Calculated properties

At the PBEsol level, TiSn3S4Se4 (space group C2/m) shows an electronic density of states near the Fermi level (within about 0.4 eV) of 0.289 states/eV per atom.